DFT results

HSE06 predicts that ordered Ba2.5Sr0.5LaCd4 (I4/mmm, No. 139) has a calculated electronic band gap of 0.00 eV.